Simulation summary

Li6Pb2O7 [P-1] by r2SCAN → u_rms(O) along a at 298 K 0.111 Å, rms vibrational amplitude of O in the b direction at 298 K 0.103 Å, root-mean-square displacement of oxygen along the c axis at 298 K 0.114 Å
SrInAs [Pnma] by r2SCAN+SOC (remark: The undoped crystal's own electrons and holes change the coefficient by 10 μV/K or more up to 10²⁰ per cm³ at 300 K, up to 10²⁰ at 600 K and up to 10²⁰ at 900 K, and the second set's often at heavier doping and lower temperature too. Those values, of which some even have their sign reversed, hang on the overlap, and on giving electrons and holes the same relaxation time. r2SCAN can close a real gap. HSE06 gives these bands no gap) → Seebeck tensor component Scc at room temperature without doping -57 uV/K, Seebeck tensor component Scc at 600 K without doping -82 uV/K, Seebeck tensor component Scc at 900 K without doping -92 uV/K
Hg3BeTe4 [P-43m] by r2SCAN+SOC (remark: The undoped crystal's own electrons and holes change the coefficient by 10 μV/K or more up to 10¹⁹ per cm³ at 600 K and up to 10¹⁹ at 900 K, and the second set's often at heavier doping and lower temperature too. Those values, of which some even have their sign reversed, hang on the gap, and on giving electrons and holes the same relaxation time. r2SCAN usually makes a gap too narrow. HSE06 gives these bands a gap of 0.63 eV) → Seebeck coefficient S of the undoped material at room temperature -395 uV/K, Seebeck coefficient S of the undoped material at 600 K -191 uV/K, Seebeck coefficient S of the undoped material at 900 K -136 uV/K
Ag2PdO2 [Immm], electrons by HSE06+SOC → largest ratio of power factor to scattering time at room temperature with a thermopower of at least 100 μV/K in magnitude 3.2 ×10¹⁰ W/(m K² s), largest ratio of power factor to scattering time at 600 K with a thermopower of at least 100 μV/K in magnitude 10 ×10¹⁰ W/(m K² s), largest ratio of power factor to scattering time at 900 K with a thermopower of at least 100 μV/K in magnitude 33 ×10¹⁰ W/(m K² s)